First-principles data

According to r²SCAN, ScHf10N12 (space group R3m) has a net magnetization of 0.00 Bohr magnetons per atom.
According to VASP (PBE, initial state), the H3C-Si(NH)-Si-H dimer structure (ε = +1.5%) has a N 1s chemical shift of -0.30 eV.
At the r²SCAN level, RbAlO2 (space group I-42d) shows a hole self-trapping energy of 0.58 eV and a self-trapped hole (STH) level above Ev of 1.63 eV.
At the r²SCAN level, Co11Ni12B6 (space group Fm-3m) shows a formation energy per atom of -0.13 eV per atom.
At the r²SCAN level, TbNi2Sb2 (space group P4/nmm) shows a mass density of 9.00 g/cm3, a ΔE vs. competing phases of 93 meV/atom and a total DOS at the Fermi energy of 0.39 per eV per atom.
At the r²SCAN level, Ti4GeN3 (space group P6_3/mmc) shows a volume per atom of 11.1 Å^3/atom.
According to VASP (mBJ), Ga3InAs4 with a thickness of 0.7 µm and a doping concentration of 1 × 10¹⁵ cm⁻³ has a BV of 23.9 V, a log10 of the tunneling current density at breakdown of -10.5 A/cm², an electron threshold energy for impact ionization of 2.89 eV, an electron drift velocity at breakdown of 0.424 10⁷ cm/s and an electric field at αp = 10⁴ cm⁻¹ of 0.338 MV/cm.
At the r2SCAN+rVV10 level, Ba3Sc2O5I2 (space group I4/mmm) shows a hole self-trapping energy of 0.31 eV and a self-trapped hole (STH) level above Ev of 1.13 eV.